Calculated properties

Calculations on an O atom (bonded to 2 Ga and 1 Zn; to 3 Ga and 1 Zn without the defect; 2.33 Å from the defect) at an O vacancy with one H 3.9 Å away (charge -1; as H on metal; the missing O was bonded to 2 Ga and 2 Zn; the metals nearest to the vacant site are Ga at 1.4 Å, Ga at 1.7 Å, Ga at 2.1 Å, Ga at 3.0 Å and Ga at 3.6 Å) in amorphous Ga-Zn-O with Ga:Zn = 5:1 with LAK on r2SCAN geometries (remark: such values missed their lab check; a learned potential made the glass; metals trap two of the electrons) yield a C_Q (e²qQ/h) of ¹⁷O of 4.92 MHz.
With DLPNO-CCSD(T)/CBS//B3LYP-D4 plus ωB97M-V/SMD solvation, we obtain for the Si-Si cleavage reaction between F⁻(aq) and the Si(SiH3)F2-SiH3 cluster model of silicon (explicit solvation by 2 further H2O, 1 mol dm⁻³ etchant, associative mechanism as an alternative to the lowest route found) (remark: this method missed its lab check; rough, as a constrained structure stands in for a saddle) a Gibbs energy of activation at 25 °C taken as the largest increase from the reactants or any preceding minimum of 59.6 kJ/mol.
Calculations on a Se_{N} center in beta-Si3N4 (charge -2, spin 1/2, on the N site with 3 Si at a mean 1.74 Å, about C1 symmetry, nucleus: Si with 3 N at 1.78 to 1.81 Å and 1 Se at 2.33 Å, with the most spin) with PBEsol on HSE06 geometries (remark: this charge is never the stable one; the isotropic part lacks core polarization) yield a Si-29 contact hyperfine constant of -402 MHz and an anisotropic HF interaction constant b for ²⁹Si (defined by A∥ = a + 2b) of -29.4 MHz.
Calculations on the step in which adsorbed CHCHCCHCH and adsorbed O react to give adsorbed CHCHCCHC and adsorbed OH on Ir(100) with rev-vdW-DF2 (remark: this method missed its lab check; a lower minimum lies just before the saddle) yield an activation energy relative to the separately adsorbed reactants of 0.65 eV.
Calculations on the band of the antisymmetric C-H stretch of CH3 bonded to Si (2 modes per cell) at the reacting site after the step SiH3CH3(g) → SiH2CH3* + H* (at neighbouring atoms of two dimers in one row (bare Ge and bare Ge)) on clean Si(001)-2×1 (2.4 nm² cell) with r2SCAN+rVV10 (remark: not checked against measurements; the product may have lower forms) yield an I_IR per cell (E ⊥ surface) of 1.0 km/mol.
Calculations on the gas-phase reaction Mo(CO)5(NMe3) → Mo(CO)5 + NMe3 with a collision-limit estimate on CCSD(T)//PBE0-D3(BJ) (remark: not checked against measurements) yield an upper limit of log10 k∞ (k∞ in s⁻¹) at 200 °C of 2.9.
Calculations on the aqueous cleavage of the Si-O bond of Si(OH)3-OPO(OH)2 (a cluster model of phosphosilicate glass) by OH⁻ with N(CH3)4⁺ (associative reaction path, 1 M etchant as a preformed complex, 3 added explicit waters) with ωB97M-V/SMD//B3LYP-D4 (remark: this method missed its lab check) yield a Gibbs energy of activation at 25 °C taken as the largest increase from the reactants or any preceding minimum of 50.9 kJ/mol and a log10(k_Eyring/s⁻¹) per bond at 25 °C with 1 mol/L pre-associated etchant of 3.9.
Calculations on the (S_{O}–H_{i}) defect complex in quartz (SiO2) in P3_221 (charge 0, spin 1/2, about C1 symmetry, nucleus: Si with 3 O at 1.60 to 1.61 Å and 1 S at 2.08 Å, 2.91 Å from the atom with the most spin) with r2SCAN on HSE06 geometries (remark: this charge is never the stable one) yield a net spin within the atom's Voronoi cell of 0.009 electrons.
With HSE06 ΔSCF on r2SCAN geometries, we obtain for the (V_{Se}–V_{Zn}) defect complex in zincblende ZnSe (charge 0, atom: Zn with 3 Se at 2.37 to 2.39 Å, 3.0 Å from the defect) (remark: such values missed their lab check, which had only other elements) a Zn 2p core-electron binding energy shift (ΔCEBE) relative to the pristine lattice of 0.69 eV.
Calculations on a Re_{W} center in tungsten carbide W2C in P-31m (chemical potentials bounded by the elemental phases or spontaneous vacancy formation, competing compounds not considered) with PBEsol on r2SCAN geometries (remark: not checked against measurements) yield a dissolution energy of Re from bulk Re (W-rich) of 0.51 eV and a dissolution energy of Re from bulk Re (C-rich) of 0.41 eV.
Calculations on the gas-phase dissociative electron attachment e⁻ + MgCp(SiH3) → MgCp + SiH3⁻ with PBE0-D3(BJ)//ωB97X-D3(BJ) (remark: not checked against measurements) yield a 0 K thermochemical limit for the reaction of 1.23 eV.
With r2SCAN, we obtain for Ga on Al's site next to a vacancy of Al in wurtzite AlN in P63mc (net spin 1 μB at charge -2 and 0 μB at charge -3, in a metastable form at charge -2) (remark: the carrier moves to other atoms on the way, and a lower barrier may exist; such barriers missed their lab check, and real ones can be far lower) a Marcus barrier for hole capture in charge state -3 of 1.38 eV.
With HSE06, we obtain for an O vacancy occupied by a single H atom in amorphous In-Hf-Zn-O (In:Hf:Zn = 3:1:2) (remark: a learned potential made the glass; not checked against measurements; the RPA puts such levels lower in energy; some of its traps are shallow in r2SCAN, and may ionise in a larger cell; at some sites another trap is over 1 eV lower) a site-to-site variation (standard deviation) of the +1/-1 defect level of 0.36 eV and a site-to-site variation (standard deviation) of the +1/-1 level, after any energetically favorable hop at each charge of 0.31 eV.
With HSE06, we obtain for Cd on B's site in BN in F-43m (with the pure elements as reservoirs) (remark: not converged with the cell's size; not checked against measurements) a defect formation energy E^f for a mid-gap Fermi level of 11.22 eV, a defect charge state q (E_F at midgap) of -1 e and a ΔE_f(q = -1) with the Fermi energy at the VBM of 14.12 eV.
With LAK on r2SCAN geometries, we obtain for an O atom (bonded to 1 In and 2 Zn; to 2 In and 2 Zn without the defect; 1.70 Å from the defect) at interstitial H (charge +1; as a hydroxyl; nearest metals Zn at 2.4 Å, In at 2.5 Å, Zn at 2.5 Å, In at 2.6 Å and Zn at 2.7 Å) in amorphous phase of In-Ga-Zn-O with 1:1:4 cation stoichiometry (remark: such values missed their lab check; a learned potential made the glass; includes a lasting rearrangement of the glass) a C_Q (e²qQ/h) of ¹⁷O of 2.75 MHz.
With r2SCAN+rVV10//rev-vdW-DF2, we obtain for the reaction Al(Me-amd)* → Al* + Me-amd* on Al/Cu-terminated η2-CuAl(001) (axes b < c < a) (Me-amd: N,N'-dimethylacetamidinate) (remark: the same calculation in rev-vdW-DF2 missed its lab check; the barrier may be far too high, as the path may not begin at the reactant's lowest pose; DFT didn't follow the whole path) a transition-state energy relative to the adsorbed reactant of 0.58 eV.
With rev-vdW-DF2, we obtain for a subsurface O interstitial in Ti5Si3(0001) (Si/Ti termination) (O adlayer at 10.4 at./nm² (5 at./cell), most weakly held atom buried at its energetically preferred site 2.15–4.3 Å down, rest of the layer still on the surface) a frozen-host frequency of the lowest-lying of the three vibrational modes of the oxygen atom of 380 cm⁻¹, an intermediate frequency among the three frozen-host vibrational modes of the oxygen atom of 399 cm⁻¹ and an O vibrational frequency (highest of three modes, frozen lattice) of 402 cm⁻¹.
Calculations on SrO-terminated tetragonal SrTiO3(001), initially clean, with 7.4 HF nm⁻² adsorbed (surface unit cell of 1.21 nm²) with r2SCAN+rVV10 (remark: a rebuilt layer, which a real surface needn't reach; from a provisional projection) yield a mean ICOHP in the starting surface of the titanium–oxygen back bonds that remain intact, surface Ti subsequently bonded to 1 added F of -4.44 eV and a post-modification mean ICOHP of surviving back bonds to O at surface Ti bonded to 1 added F of -4.91 eV.
Calculations on GaN(10-10) with 6.1 × 10¹⁴ NH2 cm⁻² replaced by Cl, starting from one NH2 per top Ga and one H per top N (surface unit cell of 0.99 nm²) with rev-vdW-DF2//r2SCAN+rVV10 yield a vacuum level shift relative to the unmodified surface, referenced to the electrostatic potential deep in the slab of 2.26 eV.
With r2SCAN+rVV10, we obtain for a single Sn adatom on Ag(111) (unreacted with the surface) (remark: this method missed its lab check) a binding energy relative to the free atom (positive = bound) of 2.96 eV.
Calculations on the reaction Ni(dmap)2* → Ni(CH3N(CH3)CH2C(CH3)O)(dmap)* + H* on Al/Ni-terminated NiAl(110) precovered with 11.0 H per nm² (1.64 nm² cell, dmap: 1-dimethylamino-2-propoxide) with optB88-vdW//rev-vdW-DF2 (remark: the same calculation in rev-vdW-DF2 missed its lab check on clean surfaces' barriers; the saddle has no imaginary mode on a rigid slab; any barrier to entering the layer is left out) yield an E_TS − E(gas-phase reactant) of -0.66 eV.
Calculations on the reaction In-O + HF → In-F + H-O of one molecule with one In-O bond in amorphous phase of InGaZnO4 (one typical site with d(In–O) = 2.13 Å, CN(attacked In) = 6 O, CN(leaving O) = 1 Ga + 2 In, angles at O = 98° and 136° to this bond) with rev-vdW-DF2 on r2SCAN+rVV10 geometries (remark: the same calculation in r2SCAN+rVV10 missed its lab check on reaction energies; a learned potential made the glass; other bonds change too; the search is unsure in glasses with a metal; the molecule falls apart with no barrier; the attacked bond doesn't fully break) yield a product-state energy with the free molecule plus empty glass as the zero of energy (negative = more stable) of -0.33 eV.
Calculations on an N atom (bonded to N) of intact adsorbed N2 on clean monoclinic HfO2(001) surface (surface coverage 0.95 nm⁻²) with r2SCAN on r2SCAN+rVV10 geometries (remark: the surface is metastable, as it has a lower form; less sure, as electrons probably drifted into a level that the hole pulls down) yield a Bader charge of N with the core hole (hole charge included) of -0.46 e and a Bader electrons gained by the adsorbate upon core-hole creation (overestimates the charge transfer) of 0.60.
Calculations on adsorbed SiH2N(CH3)2 on the Si-terminated (111) surface of C54-phase TiSi2 at a preadsorbed Si coverage of 8.8 atoms nm⁻² (1.36 nm² surface supercell) with rev-vdW-DF2 (remark: this method missed its lab check on clean surfaces) yield a formation energy with CH4(g), NH3(g), SiH4(g) and H2(g) as reference species of 0.71 eV and a change in adsorption energy relative to the clean surface (positive = weaker binding) of 0.36 eV.